When VBO4 (space group I-4) is calculated with AFQMC on the volume (with the RPA's size correction), the AFQMC atomic volume is 13.96 Å³/atom and the AFQMC volume correction is 5.4 %.